Simulation summary

MnGaGe (space group P4/nmm); r²SCAN+rVV10; bulk modulus K 75 GPa
MgZn3Se4 (space group I-42m); HSEsol; calculated smallest valence-to-conduction band separation at the same k-point 2.62 eV; crystal density 4.80 g cm⁻³; signed distance to the hull of all other phases (positive above) 17 meV atom⁻¹
Rb2HgSnTe4 (space group I-42m); DFT-HSE06; E<sub>f</sub> -0.68 eV per atom
Mn2VGe (space group Fm-3m), j: 0.95, double counting: fixed, kelvin: 600; r²SCAN+DMFT at 600 K with J = 0.95 eV and a fixed double counting, paramagnetic; E<sub>g</sub> (DMFT, paramagnetic) 0.0 eV; maximum instantaneous local moment along a single axis (DMFT) 2.57 Bohr magnetons
monoclinic Ag<sub>16</sub>Cd<sub>7</sub>MgS<sub>32</sub>Si<sub>8</sub>(31-1) slab (space group No. 8); DFT-r2SCAN (remark: perhaps lowered by a distortion); γ<sub>surf</sub> 0.49 J/m^2
cubic Ca<sub>6</sub>HfO<sub>8</sub> (space group No. 225); r²SCAN+rVV10; E<sub>f</sub> -3.40 eV per atom
Sr2LaGa11O20 (space group Cm); r²SCAN+rVV10; energy of the next band above the CBM at the same k-point, relative to the CBM 1.77 eV; minimum splitting between the top two valence bands near the VBM 0.04 eV; lowest hole effective mass in any crystal direction 1.99 m0; effective hole mass m<sub>h</sub>* along the direction of largest mass 45.17 m0; energy separation between the VBM and the opposite-spin valence band edge 0.00 eV; energy separation to the next band at the valence band maximum 0.29 eV
Ba4Nb2O9 (space group P321); DFT-r2SCAN; magnetic moment per atom 0.00 Bohr magnetons per atom
GdPdCu4 (space group F-43m), (210) surface; DFT-r2SCAN; γ<sub>surf</sub> 1.65 J/m^2
rhombohedral Be<sub>2</sub>F<sub>8</sub>K<sub>2</sub>Pb(0001) slab (space group No. 166); band alignment (HSE06, as a correction to r²SCAN+rVV10) (remark: the crystal distorts in a learned potential); lower of the HSE06 electron and hole injection barriers from GaAs 1.47 eV; HSE06 hole injection barrier from GaAs at the lowest-energy surface 1.47 eV; ΔE<sub>c</sub> relative to GaAs (HSE06, most stable surface) 4.20 eV
InSiS3 (space group P-31m), scheme: MBD-FI, parts: layers; HSE06 without dispersion (on r²SCAN+rVV10's structures); E<sub>exf</sub> (HSE06, no dispersion) -2.6 meV/Å^2
triclinic Bi<sub>4</sub>MgO<sub>8</sub>(001) slab (space group No. 2); DFT-r2SCAN; γ<sub>surf</sub> 0.35 J/m^2
orthorhombic Mg<sub>4</sub>PdSr (space group No. 51); revTPSS; crystal density 3.27 g cm⁻³; electronic DOS g(E<sub>F</sub>) 0.55 per eV per atom
Eu2MgGa3 (space group Cm); DFT-HSE06; crystal density 6.05 g cm⁻³; signed distance to the hull of all other phases (positive above) 15 meV atom⁻¹
monoclinic ordered Ba<sub>1.5</sub>Ca<sub>0.5</sub>Ge (space group No. 11); r²SCAN+rVV10; calculated smallest valence-to-conduction band separation at the same k-point 0.16 eV; calculated band gap in the presence of spin-orbit coupling 0.15 eV
rhombohedral B<sub>2</sub>BaO<sub>6</sub>Pb (space group No. 148); r²SCAN+rVV10; magnetic moment per atom 0.00 Bohr magnetons per atom